{"formula": "amorphous phase of In-Ga-Zn-O with 3:1:2 cation stoichiometry", "case": "O atom (bonded to 3 In and 1 Zn; 2.47 Å from the defect) at interstitial H (charge -1; as H on metal; nearest metals Ga at 1.7 Å, In at 1.9 Å, Zn at 2.2 Å, Ga at 3.0 Å and In at 3.4 Å)", "xc": "LAK on r²SCAN geometries", "remark": "such values missed their lab check; a learned potential made the glass; the structure isn't a minimum in HSE06; usually not the lowest form at this charge", "C_Q (e²qQ/h) of ¹⁷O [MHz]": -1.18}
{"formula": "α-quartz SiO2", "sg": "P3221, no. 154", "case": "(Ge_Si–As_Si) defect complex, charge +1, atom: Ge with 4 O at 1.72 to 1.80 Å, part of the defect", "xc": "r²SCAN", "ground-state partial charge on germanium from Bader analysis [e]": 2.57}
{"formula": "precursor complex for gas-phase conversion of MoOCl4 and Si(NH2)(OSiH3)3 into MoO(NH2)Cl3 and SiCl(OSiH3)3", "case": "singlet; second reactant: a molecular model of an amino group on oxide; surface modeled: silicon oxynitride", "xc": "PBE0-D3(BJ)//ωB97X-D3(BJ)", "remark": "not checked against measurements", "ΔH_298 with respect to the isolated reactants [kJ/mol]": -81.2}
{"formula": "Si", "case": "Fe_Si, in its lowest form at each charge", "xc": "r²SCAN", "relaxation volume at charge -1, Fermi level at the top of the valence band [Å3]": 1.6, "trace of the relaxation volume tensor for q = -1, EF at the CBM [Å3]": 4.4, "change in formation energy per unit tensile biaxial strain in the (001) plane for charge state -1 with the Fermi level at the valence band maximum [meV/%]": -12, "∂E_form/∂ε for [110] uniaxial loading with free lateral relaxation, tensile strain positive, charge -1, Fermi energy at the VBM [meV/%]": -6}
{"formula": "reaction Ru(dmpd)2* + O* → Ru(CH3C(CH2)CHC(CH2)CH2)(dmpd)* + OH* on Ru(10-15)", "case": "dmpd: 2,4-dimethylpentadienyl", "xc": "optB88-vdW//rev-vdW-DF2", "remark": "this method puts whole depositions too far uphill", "energy of reaction with all species adsorbed separately [eV]": -1.14}
{"formula": "a-Al2O3 (7.2 OH/nm²)", "case": "(ethylcyclopentadienyl)(pyrrolyl)ruthenium adsorbed, 1.11 nm² cell", "xc": "r²SCAN+rVV10", "remark": "not checked against measurements; one patch of a glass that a learned potential made; the slab has a lower form", "molecular adsorption energy (negative if bound) [eV]": -1.97}
{"formula": "fully H-covered 4H-SiC(0001) (one adatom on each surface Si site)", "case": "Mo atom (in ClMoO2; bonded to 2 O and Cl, and to Si of the surface) of the adsorbed product of the step Si-H* + MoO2Cl2 → Si-MoO2Cl* + HCl, coverage 1.02 per nm²", "xc": "HSE06 ΔSCF on r²SCAN+rVV10 geometries", "remark": "its lab check passed, but had no case like this; its calibration, in a metal, may not carry over; the product may have lower forms; less sure, as electrons probably drifted into a level that the hole pulls down; less sure for a transition metal in a compound", "Mo 3d5/2 binding energy (referenced to the vacuum level of the adsorbate-free surface, calibrated to one measured line) [eV]": 237.14}
{"formula": "[Ru(C4H3O4)(OH)(H2O)4]+ in aqueous media", "case": "octahedral, doublet, ligand bound by 1 carboxyl O, protonated at carboxyl O; ligand, in any protonation state: maleate", "xc": "B3LYP-D4/C-PCM with 12 explicit outer waters", "average bond distance between Ru and the carboxyl O of the ligand [angstrom]": 2.094, "average ruthenium–hydroxide bond distance [angstrom]": 1.955, "mean Ru–O(H2O) bond length [angstrom]": 2.078, "H-bond count with outer waters (solute as donor)": 7, "number of hydrogen bonds accepted from outer-sphere water molecules": 3}
{"formula": "a parallel bilayer of WS2 sliding from AbA BcB to AbA CaC stacking", "case": "at +4% biaxial strain, sites lettered from the bottom, anions in capitals", "xc": "HSE06-D3(BJ) on r²SCAN+rVV10 geometries", "remark": "not checked against measurements", "shift in the vacuum electrostatic potential step, Δ(V_above − V_below) [mV]": 117.9, "switchable out-of-plane polarization P_2D (half the absolute change in dipole per area) [pC/m]": 0.522}
{"formula": "OH/H-terminated Ge(100)-(2×1) (one of each per dimer, all OH on the same side of the dimer row)", "case": "band of the Ge-H stretch of GeH bonded to three Ge (one mode per cell) at the reacting site after the step O-H* + Hf(NMe2)4 → O-Hf(NMe2)3* + HNMe2, 1.3 nm² cell", "xc": "r²SCAN+rVV10", "remark": "the product may have lower forms", "harmonic wavenumber [cm-1]": 2090, "fundamental frequency in the Morse oscillator model [cm-1]": 2010, "ω_harm (D in place of H) [cm-1]": 1488}
{"formula": "clean cobalt (0001) surface", "case": "HfCl4 adsorbed, 0.84 nm² cell, gas at 10 Pa", "xc": "transition-state theory on optB88-vdW//r²SCAN+rVV10", "remark": "not checked against measurements", "common logarithm of the fraction of sites occupied by the intact molecule at equilibrium at 250 °C, disregarding reactions": 0.0}
{"formula": "a vacancy of N at the 180° domain wall on (10-10) in wurtzite AlN", "case": "the zigzag inversion boundary IDB*, charge +1, one defect per 185 Å² of wall", "xc": "r²SCAN+rVV10", "remark": "not checked against measurements; uncorrected for its images' field, which can attract the wall", "domain-wall binding energy of the defect (positive = bound) [eV]": 0.229, "magnitude of ΔE between the domains on either side of the wall [eV]": 0.000}
{"formula": "atomic Cu adsorbed on Al-terminated θ-CuAl2(001) precovered with 21.9 Cu per nm²", "case": "1.46 nm² cell", "xc": "rev-vdW-DF2", "remark": "the surface itself rearranges; the layer rearranges into a lower form than its reference; the layer has a lower arrangement that the search missed; the layer is metastable", "Bader charge on the adsorbate (net) [e]": -0.15, "work function shift upon adsorption [eV]": 0.03, "largest harmonic frequency of the adsorbed species [cm-1]": 155}
{"formula": "water-induced Si–O bond scission in aqueous SiF3-OSi(OH)3 (a molecular model of SiO2)", "case": "3 further explicit waters, in pure water, associative path", "xc": "ωB97M-V/C-PCM//B3LYP-D4", "remark": "this method missed its lab check", "G_rel of the 4th TS (Si–O bond-breaking step, 25 °C, separated reactants as reference) [kJ/mol]": 27.8, "product-complex free energy at 25 °C, referenced to the free reactants [kJ/mol]": 23.5}
{"formula": "porous carbon-doped oxide (SiCOH) with a methyl-to-silicon ratio of 2:3 (Si27C18O45H54 supercell)", "case": "one triplet O2 molecule, at one cell's bottleneck, centred 2.62 Å from the nearest atom of the undisturbed glass, closest contact O to H 2.75 Å", "xc": "PBE0-D3(BJ) on r²SCAN+rVV10 geometries", "remark": "not checked against measurements; the glass is a bond-switching model; the search can miss sites where the gas takes an electron or reacts; a lower path may be missing; the top is approximate, as no saddle converged", "percolation barrier for permeation through the glass, measured from the free gas [eV]": -0.14, "ETS − E_min for diffusion (TS: highest point of the easiest path through the glass, min: lowest-energy site) [eV]": 0.03}
{"formula": "fluorinated anatase TiO2(101) (10.3 F nm⁻²)", "case": "top Ti atom (originally bonded to 4 O and 2 F) carrying 4 acac (the surface has 4 F fewer), 1.16 nm² cell", "xc": "r²SCAN+rVV10", "remark": "crowded by its periodic images", "QTAIM charge of the Ti atom [e]": 2.38, "combined Bader charge of the ligands [e]": -2.10, "outward shift of the Ti atom [angstrom]": 2.66, "d_min(Ti–surface) [angstrom]": 1.90, "remaining back-bond count of the Ti atom to the surface": 1}
{"formula": "HCHO adsorbed on Mo(321)", "xc": "rev-vdW-DF2", "d_min(C–Mo), adsorbate C to surface Mo [angstrom]": 2.31, "d_min(H–Mo), adsorbate H to surface Mo [angstrom]": 2.14, "d_min(O–Mo), adsorbate O to surface Mo [angstrom]": 2.09, "longest C-H bond length in the adsorbate [angstrom]": 1.14, "C–O bond length in the adsorbate [angstrom]": 1.45}
{"formula": "elementary step SiH2Cl* + * → SiHCl* + H* on NbSi2(10-12) with Si termination", "xc": "harmonic transition-state theory on RPBE//rev-vdW-DF2", "lg(k_fwd/s⁻¹) at 200 °C": 13.0, "lg(k_fwd/s⁻¹) at 300 °C": 13.1, "lg(k_fwd/s⁻¹) at 400 °C": 13.1, "base-10 logarithm of the per-site reverse rate constant in s⁻¹ at 300 °C and unit coverages": 8.6}
{"formula": "a-In-Ga-O (cation ratio In:Ga = 1:1)", "case": "Ga atom (bonded to 6 O at 1.91 to 2.12 Å), defect-free, quenched sample 2", "xc": "r²SCAN with semicore states", "remark": "such values missed their lab check; a learned potential made the glass", "⁷¹Ga quadrupolar coupling constant C_Q [MHz]": 8.4}
{"formula": "layered hexagonal (held flat) AlN with Zn on 8.33% of the cation sites and Hf on 8.33% of the cation sites", "case": "stress-free, one quasi-random Al40Zn4Hf4N48 cell", "xc": "r²SCAN", "remark": "not checked against measurements", "lattice parameter a [angstrom]": 3.338, "lattice constant c [angstrom]": 4.263}
{"formula": "coherently strained Cu on Fe(100)", "xc": "rev-vdW-DF2", "remark": "the same calculation in r2SCAN+rVV10 missed its lab check on wetting", "energy per atom to add ML 1, referenced to strain-free bulk metal (negative if wetting) [eV]": -0.20, "incremental formation energy per atom of layer 2 vs. unstrained bulk metal [eV]": 0.04, "incremental formation energy per atom of layer 3 vs. unstrained bulk metal [eV]": 0.02, "first-monolayer wetting energy per unit area relative to the bulk metal (negative = wetting) [J/m2]": -0.41, "energy released per atom on forming the first monolayer from free gas-phase atoms (positive if exothermic) [eV]": 3.80}
{"formula": "β-Si3N4", "case": "(H_i–C_Si) defect complex, net spin 1 μB at charge 0 and 0 μB at charge -1, in a metastable form at charge 0", "xc": "r²SCAN", "remark": "it has rearranged away from the named sites; one charge is never the lowest (negative U)", "offset ΔQ of the potential energy curve minima for charge states 0 and -1 [amu^½ Å]": 1.01, "maximum atomic displacement between charge states 0 and -1 [angstrom]": 0.11}
{"formula": "amorphous phase of In-Ga-Zn-O with 1:4:1 cation stoichiometry", "case": "O atom (bonded to 2 Ga and 1 Zn; 3.49 Å from the defect) at interstitial H (charge -1; as a hydroxyl; nearest metals Ga at 2.4 Å, Zn at 2.6 Å, In at 2.8 Å, In at 2.9 Å and Ga at 3.2 Å)", "xc": "HSE06 on r²SCAN geometries", "remark": "such values missed their lab check; a learned potential made the glass; metals trap two of the electrons, and in HSE06 such forms are almost never as stable as charge +1", "C_Q (e²qQ/h) of ¹⁷O [MHz]": 6.53}
{"formula": "Ga–O bond cleavage in Ga(OH)2(H2O)-OGa(OH)2(H2O) (a cluster model of Ga2O3) by HF2⁻ in aqueous solution", "case": "3 further explicit waters, etchant at 1 mol/L, a path on which the metal first binds the new group", "xc": "r²SCAN-D4/SMD//B3LYP-D4", "remark": "this method missed its lab check; rough, as its top isn't a saddle; the metal has fewer neighbors than in many solids, so may react far more easily than its film; the metal may hold too few waters; ωB97M-V's barriers on metals are below measured ones; forms with a further bridge, which can be much lower, were left out", "Gibbs energy of activation at 25 °C taken as the largest increase from the reactants or any preceding minimum [kJ/mol]": 22.0, "log10 of the pseudo-first-order Eyring rate constant per bond in s⁻¹ at 25 °C and 1 mol/L etchant": 8.9}
{"formula": "gas-phase reaction e + CrOBr2 → CrOBr + Br⁺ + 2e", "xc": "r²SCAN-D4//ωB97X-D3(BJ)", "remark": "not checked against measurements", "thermochemical threshold at 0 K [eV]": 15.08}
{"formula": "hexagonal wurtzite ZnO", "case": "(0001) film at +1% biaxial strain", "xc": "HSE06 on r²SCAN+rVV10 geometries", "remark": "this method missed its lab check", "computed band gap Eg [eV]": 2.57}
{"formula": "fluorite-type CoSi2", "sg": "Fm-3m", "case": "Ga on Si's site", "xc": "RPBE", "remark": "not checked against measurements", "trace of the relaxation volume tensor [Å3]": 4.0, "dE_f/dε for biaxial strain in the (001) plane, tension positive [meV/%]": -32, "formation energy change per unit tensile strain under [100] uniaxial stress [meV/%]": -10}
{"formula": "regular Si-Si bond with added 2 H near the interface of SiO2 on Si(001)", "case": "0.2 Å into the amorphous SiO2 from interface 2", "xc": "TASK", "remark": "one site in one model; shallow levels aren't counted", "stable charge state throughout the Si band gap [e]": 0.00}
{"formula": "a-HfO2 (6.7 OH/nm²)", "case": "reaction Ru(tmm)(CO)3 → Ru(tmm)(CO)2* + CO (Ru(tmm)(CO)3 = tricarbonyl(trimethylenemethane)ruthenium) at a full inhibitor layer of butylphosphonic acid (bound by BuPO3H2 + OH* → PC4H10O3* + H2O; 3.3 per nm²), less one molecule per cell,, 1.19 nm² cell", "xc": "HSE06-D3(BJ)//r²SCAN+rVV10", "remark": "not checked against measurements; an unconfirmed saddle; one patch of a glass that a learned potential made", "transition-state energy relative to the separated reactants [eV]": 1.33, "barrier height measured from the adsorbed state [eV]": 2.18, "change in transition-state energy due to the inhibitor (inhibited − uninhibited, most favorable site on each) [eV]": 0.61}
{"formula": "As on Ga's site near the interface of Al2O3 on As-terminated In0.5Ga0.5As(001)", "case": "8.4 Å into the In0.5Ga0.5As from interface 2, the lower As-terminated (001) face of In0.5Ga0.5As against Al2O3, at a site bonded to 4 As", "xc": "r²SCAN", "remark": "one site in one model; shallow levels aren't counted", "equilibrium defect charge state across the full band gap of In0.5Ga0.5As [e]": 1}
{"formula": "the reaction Ni(dmap)2* → Ni(dmap)* + dmap* on Ni(111)", "case": "dmap: 1-dimethylamino-2-propoxide", "xc": "harmonic transition-state theory on RPBE//rev-vdW-DF2", "remark": "DFT didn't follow the whole path; the reactant is unbound in this method, so this means little", "lg(k_fwd/s⁻¹) at 200 °C": 4.7, "lg(k_fwd/s⁻¹) at 300 °C": 6.2, "lg(k_fwd/s⁻¹) at 400 °C": 7.2}
{"formula": "the gas-phase dissociation CoOI2 → CoOI + I", "xc": "PBE0-D3(BJ)//ωB97X-D3(BJ)", "remark": "not checked against measurements; a ground state's spin is unsure; an electronic state is unsure", "ΔE_diss(0 K) [eV]": 0.82}